gas-phase dissociative ionization e⁻ + Zr(OMe)3(SMe) → Zr(OMe)3 + SMe⁺ + 2 e⁻
functional: PBE0-D3(BJ)//ωB97X-D3(BJ)
remark: not checked against measurements
thermochemical threshold energy at 0 K: 12.68 eV

process WO₂Br₂(g) + e⁻ → WOBr₂(g) + O⁺(g) + 2e⁻
functional: r2SCAN-D4//ωB97X-D3(BJ)
remark: not checked against measurements; a ground state's spin is unsure
thermochemical threshold energy at 0 K: 20.99 eV

NiH⁻ + O dissociation channel of electron attachment to an isolated Ni(O)H molecule
functional: PBE0-D3(BJ)//ωB97X-D3(BJ)
remark: not checked against measurements; a ground state's spin is unsure
thermochemical threshold energy at 0 K: 2.53 eV

the gas-phase dissociative ionization e⁻ + SnH2Ph → SnH2 + Ph⁺ + 2 e⁻
functional: r2SCAN-D4//ωB97X-D3(BJ)
remark: not checked against measurements
thermochemical threshold energy at 0 K: 10.35 eV

the gas-phase dissociative electron attachment e⁻ + AlH(OH)2 → AlH(OH) + OH⁻
functional: PBE0-D3(BJ)//ωB97X-D3(BJ)
remark: not checked against measurements
thermochemical threshold energy at 0 K: 3.71 eV

gas-phase dissociative ionization e⁻ + LaH(vinyl)2 → La(vinyl)2 + H⁺ + 2 e⁻
functional: B2GP-PLYP-D3(BJ)//ωB97X-D3(BJ)
remark: not checked against measurements
thermochemical threshold energy at 0 K: 16.43 eV

gas-phase ion-pair formation e⁻ + HNEtMe → NEtMe⁺ (rearranged) + H⁻ + e⁻, parent molecule: ethylmethylamine
functional: B2GP-PLYP-D3(BJ)//ωB97X-D3(BJ)
remark: not checked against measurements
thermochemical threshold energy at 0 K: 8.52 eV

the gas-phase dissociative electron attachment e⁻ + Ti(NMe2)(OH)2 → Ti(NMe2)(OH) + OH⁻
functional: r2SCAN-D4//ωB97X-D3(BJ)
remark: not checked against measurements
thermochemical threshold energy at 0 K: 3.64 eV

gas-phase dissociative ionization e⁻ + AlMePh → AlMe⁺ + Ph + 2 e⁻
functional: ωB97M-V//ωB97X-D3(BJ)
remark: not checked against measurements
thermochemical threshold energy at 0 K: 9.94 eV

the gas-phase dissociative ionization e⁻ + CHF2CF2CH2F → CH2FCF2 + CHF2⁺ + 2 e⁻, parent molecule: 1,1,2,2,3-pentafluoropropane
functional: B2GP-PLYP-D3(BJ)//ωB97X-D3(BJ)
remark: this method's mean absolute error is over its lab check's limit
thermochemical threshold energy at 0 K: 12.54 eV

gas-phase dissociative electron attachment e⁻ + iPrCp → C8H10⁻ (SMILES CC(C)C1=CC=C[C]1) + H, parent molecule: isopropylcyclopentadienyl radical
functional: r2SCAN-D4//ωB97X-D3(BJ)
remark: not checked against measurements
thermochemical threshold energy at 0 K: 3.04 eV

BCl₂⁺ + GeH₃ + 2e⁻ channel in electron ionization of gas-phase B(GeH₃)Cl₂
functional: ωB97M-V//ωB97X-D3(BJ)
remark: not checked against measurements
thermochemical threshold energy at 0 K: 10.70 eV

the gas-phase dissociative ionization e⁻ + FeCl2 → FeCl + Cl⁺ + 2 e⁻
functional: CCSD(T)//ωB97X-D3(BJ)
remark: not checked against measurements; a ground state's spin is unsure
thermochemical threshold energy at 0 K: 17.58 eV

gas-phase dissociative ionization e⁻ + BH(NEtMe) → B(NEtMe)⁺ + H + 2 e⁻
functional: ωB97M-V//ωB97X-D3(BJ)
remark: not checked against measurements
thermochemical threshold energy at 0 K: 10.96 eV

MoO₂Cl⁺ + OH + 2e⁻ channel in electron ionization of gas-phase MoO₂Cl(OH)
functional: PBE0-D3(BJ)//ωB97X-D3(BJ)
remark: not checked against measurements
thermochemical threshold energy at 0 K: 13.86 eV

formation of the MoBr₃⁺/O⁻ ion pair in electron collisions with free MoOBr₃ molecules
functional: ωB97M-V//ωB97X-D3(BJ)
remark: not checked against measurements
thermochemical threshold energy at 0 K: 13.22 eV